Computed values

Formula & Case & Method & Remark & Ru 4d share of the extra electron's orbital in the rearranged anion [%] & C 2p share of the extra electron's orbital in the rearranged anion [%] & Ru 5s share of the extra electron's orbital in the rearranged anion [%] & Root-mean-square radius of the extra electron's orbital in the rearranged anion [Å] \\
\hline
gaseous Ru(MeCp)(dmpd) & name: (2,4-dimethylpentadienyl)(methylcyclopentadienyl)ruthenium & ωB97M-V//ωB97X-D3(BJ) & the ion is at best metastable & 49 & 38 & 6 & 2.0 \\